Calculated properties

[harmonic transition-state theory on rev-vdW-DF2] reaction Ir(EtCp)(CO)2* + O* → Ir(cyclo[C(CHCH3)CHCHCHCH])(CO)2* + OH* on Ir(111) (remark: this method missed its lab check on barriers): log10 of the forward rate constant in s⁻¹ (200 °C, per site at unit coverages) = 2.4, log10 of the forward rate constant in s⁻¹ (300 °C, per site at unit coverages) = 4.3, log10 of the forward rate constant in s⁻¹ (400 °C, per site at unit coverages) = 5.7, log10 of the backward rate constant in s⁻¹ (300 °C, per site at unit coverages) = 1.2
[harmonic transition-state theory on RPBE//rev-vdW-DF2] reaction Ti(N(CH3)2)2Cl* + AlH(CH3)2Cl* → TiH(N(CH3)2)2Cl* + Al(CH3)2Cl* on Al-terminated Al3Ti(110) (remark: only an estimate, as no saddle converged): log10 of the forward rate constant in s⁻¹ (200 °C, per site at unit coverages) = 4.8, log10 of the forward rate constant in s⁻¹ (300 °C, per site at unit coverages) = 6.0, log10 of the forward rate constant in s⁻¹ (400 °C, per site at unit coverages) = 7.0
[harmonic transition-state theory on rev-vdW-DF2] the reaction BH2N(C(CH3)(NCH3))(CH3)* → Me-amd* + BH2* on Cu(111), Me-amd: N,N'-dimethylacetamidinate (remark: this method missed its lab check on barriers): log10 of the forward rate constant in s⁻¹ (200 °C) = 2.0, log10 of the forward rate constant in s⁻¹ (300 °C) = 4.1, log10 of the forward rate constant in s⁻¹ (400 °C) = 5.5, log10 of the backward rate constant in s⁻¹ (300 °C, per site at unit coverages) = 11.7, log10 of the reaction probability per collision from the gas (300 °C) = -5.1
[harmonic transition-state theory on RPBE//rev-vdW-DF2] CH2NH2(a) → CHNH2(a) + H(a) on the Al-terminated (110) face of Al3Ta: log10 of the forward rate constant in s⁻¹ (200 °C) = -4.5, log10 of the forward rate constant in s⁻¹ (300 °C) = -1.4, log10 of the forward rate constant in s⁻¹ (400 °C) = 0.7, log10 of the backward rate constant in s⁻¹ (300 °C, per site at unit coverages) = 8.9
[harmonic transition-state theory on optB88-vdW//rev-vdW-DF2] *MoO(OH)Br2 → *MoO2Br2 + *H over Mo(111) (remark: the same calculation in rev-vdW-DF2 missed its lab check on barriers; only an estimate, as no saddle converged): log10 of the forward rate constant in s⁻¹ (200 °C) = 8.0, log10 of the forward rate constant in s⁻¹ (300 °C) = 8.9, log10 of the forward rate constant in s⁻¹ (400 °C) = 9.5, log10 of the backward rate constant in s⁻¹ (300 °C, per site at unit coverages) = 0.0
[harmonic transition-state theory on RPBE//rev-vdW-DF2] reaction Al(C2H5)(acac)* → Al(acac)* + C2H5* on Al/Ni-terminated NiAl(110), acac: acetylacetonate: log10 of the forward rate constant in s⁻¹ (200 °C) = 4.9, log10 of the forward rate constant in s⁻¹ (300 °C) = 6.2, log10 of the forward rate constant in s⁻¹ (400 °C) = 7.1, log10 of the backward rate constant in s⁻¹ (300 °C, per site at unit coverages) = 10.1
[harmonic transition-state theory on r2SCAN+rVV10//rev-vdW-DF2] PF* dissociation to F* and P* on the Rh(111) surface (remark: the same calculation in rev-vdW-DF2 missed its lab check on barriers; the slab's lower magnetic state isn't used): log10 of the forward rate constant in s⁻¹ (200 °C) = 1.2, log10 of the forward rate constant in s⁻¹ (300 °C) = 3.3, log10 of the forward rate constant in s⁻¹ (400 °C) = 4.8, log10 of the backward rate constant in s⁻¹ (300 °C, per site at unit coverages) = 6.8
[harmonic transition-state theory on RPBE//rev-vdW-DF2] surface reaction SiH2I_ads → SiHI_ads + H_ads on CoSi(100), Co/Si termination: log10 of the forward rate constant in s⁻¹ (200 °C) = 11.0, log10 of the forward rate constant in s⁻¹ (300 °C) = 11.4, log10 of the forward rate constant in s⁻¹ (400 °C) = 11.7
[harmonic transition-state theory on optB88-vdW//rev-vdW-DF2] decomposition of surface-bound SiI3OH to surface-bound SiI3 and OH on silicon-terminated tetragonal WSi2(112) (remark: the same calculation in rev-vdW-DF2 missed its lab check on barriers; a lower path, on which other bonds change too, may exist; only an estimate, as no saddle converged; further bonds break past the saddle): log10 of the forward rate constant in s⁻¹ (200 °C) = 9.1, log10 of the forward rate constant in s⁻¹ (300 °C) = 9.7, log10 of the forward rate constant in s⁻¹ (400 °C) = 10.1, log10 of the backward rate constant in s⁻¹ (300 °C, per site at unit coverages) = -2.7, log10 of the reaction probability per collision from the gas (300 °C) = -1.0
[harmonic transition-state theory on rev-vdW-DF2] surface reaction SiH3SiH2_ads → SiH3_ads + SiH2_ads over Ru(10-15) (remark: this method missed its lab check on barriers; an adsorbate has partly split; a lower path, on which other bonds change too, may exist): log10 of the forward rate constant in s⁻¹ (200 °C) = 9.6, log10 of the forward rate constant in s⁻¹ (300 °C) = 10.2, log10 of the forward rate constant in s⁻¹ (400 °C) = 10.6
[harmonic transition-state theory on RPBE//rev-vdW-DF2] the reaction Al(C2H5)2F* → Al(C2H5)F* + C2H5* on Al/Co-terminated CoAl(110): log10 of the forward rate constant in s⁻¹ (200 °C) = 12.2, log10 of the forward rate constant in s⁻¹ (300 °C) = 12.2, log10 of the forward rate constant in s⁻¹ (400 °C) = 12.3, log10 of the backward rate constant in s⁻¹ (300 °C, per site at unit coverages) = 7.7, log10 of the reaction probability per collision from the gas (300 °C) = -2.5
[harmonic transition-state theory on r2SCAN+rVV10//rev-vdW-DF2] the reaction SiI2N(CH3)2* → N(CH3)2* + SiI2* on Si-terminated TaSi2(10-12) (remark: the same calculation in rev-vdW-DF2 missed its lab check on barriers): log10 of the forward rate constant in s⁻¹ (200 °C) = 6.2, log10 of the forward rate constant in s⁻¹ (300 °C) = 7.4, log10 of the forward rate constant in s⁻¹ (400 °C) = 8.3, log10 of the backward rate constant in s⁻¹ (300 °C, per site at unit coverages) = 7.2